α-Al2O3(0001) (initially bare) at a coverage of 0.7 HCl/nm², 1.37 nm² cell by r²SCAN+rVV10 => avg. Bader partial charge, added Cl on 1 Al -0.85 e, d(Cl-Al), mean for added Cl bonded to 1 Al 2.121 Å